Within r2SCAN+rVV10 shifted to the HSE06 gap, Rb4Ce3USe8 (R-3m, no. 166) is found to have a calculated optical absorption onset relative to Eg of 0.03 eV, a photon energy at which the direct absorption coefficient reaches 10 μm⁻¹ of 3.77 eV, an absorption coefficient at 589 nm from direct transitions of 2.3 per μm and an ideal solar cell efficiency for a 0.5 μm thick absorber with direct absorption only of 28.9 %. K3Ag2CeBr9 (P-3m1, no. 164) was studied in r2SCAN+rVV10 shifted to the HSE06 gap, where its calculated optical absorption onset relative to Eg equals 0.35 eV, its photon energy at which the direct absorption coefficient reaches 10 μm⁻¹ equals 1.46 eV, its absorption coefficient at 589 nm from direct transitions equals 7.3 per μm and its ideal solar cell efficiency for a 0.5 μm thick absorber with direct absorption only equals 22.4 %. Within r2SCAN shifted to the HSE06 gap, Rb2KTcO4 (I-4, no. 82) is found to have a calculated optical absorption onset relative to Eg of 0.40 eV, a photon energy at which the direct absorption coefficient reaches 10 μm⁻¹ of 4.88 eV, an absorption coefficient at 589 nm from direct transitions of 0.00 per μm and an ideal solar cell efficiency for a 0.5 μm thick absorber with direct absorption only of 6.4 %. Ca3As2F (C2/c, no. 15) was studied in r2SCAN shifted to the HSE06 gap, where its calculated optical absorption onset relative to Eg equals 0.19 eV, its photon energy at which the direct absorption coefficient reaches 10 μm⁻¹ equals 2.64 eV, its absorption coefficient at 589 nm from direct transitions equals 4.2 per μm and its ideal solar cell efficiency for a 0.5 μm thick absorber with direct absorption only equals 24.6 %. AgCuF6 (P312) was studied in r2SCAN shifted to the HSE06 gap, where its calculated optical absorption onset relative to Eg equals 0.69 eV, its photon energy at which the direct absorption coefficient reaches 10 μm⁻¹ equals 3.13 eV, its absorption coefficient at 589 nm from direct transitions equals 0.00 per μm and its ideal solar cell efficiency for a 0.5 μm thick absorber with direct absorption only equals 3.7 %. Sr3ScAs3 (Pnma, no. 62) was studied in r2SCAN+rVV10 shifted to the HSE06 gap, where its calculated optical absorption onset relative to Eg equals 0.18 eV, its photon energy at which the direct absorption coefficient reaches 10 μm⁻¹ equals 2.25 eV, its absorption coefficient at 589 nm from direct transitions equals 3.3 per μm and its ideal solar cell efficiency for a 0.5 μm thick absorber with direct absorption only equals 19.9 %. Within r2SCAN+rVV10 shifted to the HSE06 gap, CsRbAuP (P2_1/m, no. 11) is found to have a calculated optical absorption onset relative to Eg of 0.22 eV, a photon energy at which the direct absorption coefficient reaches 10 μm⁻¹ of 2.26 eV, an absorption coefficient at 589 nm from direct transitions of 3.1 per μm and an ideal solar cell efficiency for a 0.5 μm thick absorber with direct absorption only of 24.5 %. NaMoCl6 (P4_2/m, no. 84) was studied in r2SCAN+U+rVV10 shifted to the HSE06 gap, where its calculated optical absorption onset relative to Eg equals 0.14 eV, its photon energy at which the direct absorption coefficient reaches 10 μm⁻¹ equals 2.14 eV, its absorption coefficient at 589 nm from direct transitions equals 6.8 per μm and its ideal solar cell efficiency for a 0.5 μm thick absorber with direct absorption only equals 20.5 %. C4H16I4N2O2Pb (P2_1/c, no. 14) was studied in r2SCAN shifted to the HSE06 gap + SOC, where its calculated optical absorption onset relative to Eg equals 0.00 eV, its photon energy at which the direct absorption coefficient reaches 10 μm⁻¹ equals 2.67 eV, its absorption coefficient at 589 nm from direct transitions equals 3.1 per μm and its ideal solar cell efficiency for a 0.5 μm thick absorber with direct absorption only equals 27.3 %. ReGaSi (P4/nmm) was studied in r2SCAN shifted to the HSE06 gap + SOC, where its calculated optical absorption onset relative to Eg equals 0.44 eV, its photon energy at which the direct absorption coefficient reaches 10 μm⁻¹ equals 2.07 eV, its absorption coefficient at 589 nm from direct transitions equals 10 per μm and its ideal solar cell efficiency for a 0.5 μm thick absorber with direct absorption only equals 15.3 %. Within r2SCAN+rVV10 shifted to the HSE06 gap, Sr2AlSiP (P21/m) is found to have a calculated optical absorption onset relative to Eg of 0.54 eV, a photon energy at which the direct absorption coefficient reaches 10 μm⁻¹ of 1.41 eV, an absorption coefficient at 589 nm from direct transitions of 26 per μm and an ideal solar cell efficiency for a 0.5 μm thick absorber with direct absorption only of 14.9 %. AcFe2PaO8 (I-4m2, no. 119) was studied in r2SCAN+U shifted to the HSE06 gap, where its calculated optical absorption onset relative to Eg equals 0.37 eV, its photon energy at which the direct absorption coefficient reaches 10 μm⁻¹ equals 2.45 eV, its absorption coefficient at 589 nm from direct transitions equals 0.00 per μm and its ideal solar cell efficiency for a 0.5 μm thick absorber with direct absorption only equals 13.8 %.